DFT results

InAlP$_2$ (P$\bar{4}$m2), -3.6% strain along [100], no Poisson relaxation / DFT (PBEsol) / total energy per atom referenced to zero strain 13.25 meV atom⁻¹ / uniaxial stress (tension positive) -5.268 GPa